First-principles data

| compound | symmetry | case | method | remark | result |
|---|---|---|---|---|---|
| La2Pd6B | R-3m | (0001) surface, 5.1 Å film | r2SCAN+SOC | doubtful | work function 3.53 eV |
| AuGaS2 (010) | Cc, #9 | film thickness 16.8 Å | rev-vdW-DF2 | doubtful: it includes the strain energy of another functional's geometry | surface energy γ 0.43 J m⁻² |